| Formula | Case | Theory | Remark | Energy of the transition state less that on the clean surface, both relative to the gas [eV] |
|---|---|---|---|---|
| bond scission step AlI₃* → AlI₂* + I* on the Al/Sc-terminated (111) facet of Al₃Sc at an initial coverage of 8.6 Cl* per nm² | 1.16 nm² cell | r2SCAN+rVV10//rev-vdW-DF2 | the same calculation in rev-vdW-DF2 missed its lab check on clean surfaces' barriers; the saddle has no imaginary mode on a rigid slab; it binds differently on the clean surface | 2.58 |
| formation of SiHCl₂* and H* from SiH₂Cl₂* on the Co/Si-terminated CoSi(100) slab with CO preadsorbed at a surface density of 3.4 nm⁻² | 1.17 nm² cell | rev-vdW-DF2 | this method missed its lab check on clean surfaces' barriers; the clean surface's value is doubtful | -0.09 |
| IrCl₃* → IrCl₂* + Cl* on Ir(111) precovered with 21.3 B/nm² | 1.03 nm² cell | optB88-vdW//rev-vdW-DF2 | the same calculation in rev-vdW-DF2 missed its lab check on clean surfaces' barriers; the barrier may be too high, as the path starts above the reactants' lowest state; the saddle has no imaginary mode on a rigid slab; the surface itself rearranges; the search may have missed a lower arrangement of the layer; the clean surface's value is doubtful | -0.91 |
| (CH₃)₂NNH₂* → CH₃N(CH₂)NH₂* + H* on acac-precovered Mo(110) (2.3 acac/nm²) | 1.75 nm² cell, acac: acetylacetonate | rev-vdW-DF2 | this method missed its lab check on clean surfaces' barriers; the layer has a lower arrangement that the search missed; the clean surface's cell may differ in width | 0.56 |
| reaction Si₂H₆* + Cl* → SiH₃SiH₂* + HCl* on Si-terminated NbSi₂(101̄2) precovered with 9.1 Cl per nm² | 1.53 nm² cell | RPBE//rev-vdW-DF2 | the layer has a lower arrangement that the search missed; the barrier may be too high, as the path starts above the reactants' lowest state; the surface itself rearranges; the layer rearranges into a higher form than its reference, and a lower one may exist; the search may have missed a lower arrangement of the layer; may include a further rebuilding of the surface; it binds differently on the clean surface | 2.13 |
| reaction Ru(PhEt)(chd)* → Ru(chd)* + PhEt* on Ru(0001) precovered with 3.8 NH per nm² | 1.59 nm² cell, PhEt: ethylbenzene, chd: 1,3-cyclohexadiene | rev-vdW-DF2 | this method missed its lab check on clean surfaces' barriers; the clean surface's value is doubtful | 0.35 |
| decomposition of surface-bound SiHCl₃ to surface-bound SiCl₃ and H on Si-terminated MnP-type RhSi(011) (b < a < c) bearing a F precoverage of 10.1 per nm² | 1.58 nm² cell | RPBE//rev-vdW-DF2 | the layer has a lower arrangement that the search missed; the surface itself rearranges; counts from the reactant's rearranged layer; the top may be too high, as its layer is in a higher form than the reactant's; may include a further rebuilding of the surface; it binds differently on the clean surface | 1.44 |
| surface reaction AlI₃_ad → AlI₂_ad + I_ad on Al-terminated Al₃Ti(110) in the presence of 17.9 coadsorbed Ti per nm² | 1.4 nm² cell | r2SCAN+rVV10//rev-vdW-DF2 | the same calculation in rev-vdW-DF2 missed its lab check on clean surfaces' barriers; the surface itself rearranges; the program warned about an electronic state; the saddle is mainly another motion than the bond's breaking; the clean surface's value is doubtful; further bonds break past the saddle; it binds differently on the clean surface | -1.79 |
| reaction Ni(iPr-dad)2* → Ni(CH3CH(CH3)NCHCHNC(CH3)CH3)(iPr-dad)* + H* on Al/Ni-terminated NiAl(110) precovered with 8.5 H per nm² | 1.64 nm² cell, iPr-dad: 1,4-diisopropyl-1,4-diazabutadiene | RPBE//rev-vdW-DF2 | - | 0.62 |
| reaction Si2H6* → 2 SiH3* on Si-terminated IrSi(011) (axes b < a < c) precovered with 7.6 Si per nm² | 1.57 nm² cell | optB88-vdW//rev-vdW-DF2 | the same calculation in rev-vdW-DF2 missed its lab check on clean surfaces' barriers; it binds differently on the clean surface; the clean surface's value is doubtful | 0.00 |
| reaction Ru(acac)3* → Ru(acac)2* + acac* on Al-terminated RuAl(100) precovered with 22.3 Ru per nm² | 1.61 nm² cell, acac: acetylacetonate | RPBE//rev-vdW-DF2 | the barrier may be too high, as the path starts above the reactants' lowest state; the search may have missed a lower arrangement of the layer; the clean surface's value is doubtful; only an estimate, as no saddle converged; it binds differently on the clean surface | -2.92 |
| Ta(CH₃)₃Cl₂* dissociation to Ta(CH₃)₃Cl* + Cl* on the (110) face of Al-terminated Al₃Ta carrying 5.0 C₂H₅ per nm² | 1.4 nm² cell | rev-vdW-DF2 | this method missed its lab check on clean surfaces' barriers; the barrier may be too high, as the path starts above the reactants' lowest state; the layer rearranges into a higher form than its reference, and a lower one may exist; it binds differently on the clean surface | 1.03 |
| reaction Rh(EtCp)(cod)* + O* → Rh(cyclo[C(CHCH3)CHCHCHCH])(cod)* + OH* on Rh(111) precovered with 7.6 O per nm² | 1.57 nm² cell, cod: 1,5-cyclooctadiene | r2SCAN+rVV10//rev-vdW-DF2 | the same calculation in rev-vdW-DF2 missed its lab check on clean surfaces' barriers; the layer has a lower arrangement that the search missed; the search may have missed a lower arrangement of the layer; the slab's lower magnetic state isn't used; it binds differently on the clean surface; the clean surface's cell may differ in width | 0.97 |
| the reaction Co(iPr-dad)2* → Co(iPr-dad)* + iPr-dad* on Si-terminated CoSi2(111) precovered with 16.1 Si per nm² | 1.49 nm² cell, iPr-dad: 1,4-diisopropyl-1,4-diazabutadiene | rev-vdW-DF2 | this method missed its lab check on clean surfaces' barriers; the surface itself rearranges; only an estimate, as no saddle converged; it binds differently on the clean surface | 0.87 |
| reaction Al(CH3)2Cl* → Al(CH3)Cl* + CH3* on Al-terminated γ-TiAl(110) precovered with 8.8 Cl per nm² | 1.37 nm² cell | RPBE//rev-vdW-DF2 | the layer has a lower arrangement that the search missed; the barrier may be far too high, as the path may not begin at the reactant's lowest pose; the saddle has no imaginary mode on a rigid slab; the surface itself rearranges; counts from the reactant's rearranged layer; the top may be too high, as its layer is in a higher form than the reactant's; the search may have missed a lower arrangement of the layer; may include a further rebuilding of the surface; the layer is metastable; the saddle is mainly another motion than the bond's breaking; it binds differently on the clean surface | 4.01 |
| the reaction SiHCl3* → SiHCl2* + Cl* on Si-terminated TaSi2(10-12) precovered with 15.7 F per nm² | 1.53 nm² cell | optB88-vdW//rev-vdW-DF2 | the same calculation in rev-vdW-DF2 missed its lab check on clean surfaces' barriers; the layer has a lower arrangement that the search missed; the surface itself rearranges; counts from the reactant's rearranged layer; the top may be too high, as its layer is in a higher form than the reactant's; the search may have missed a lower arrangement of the layer; may include a further rebuilding of the surface; further bonds break past the saddle; it binds differently on the clean surface | 2.04 |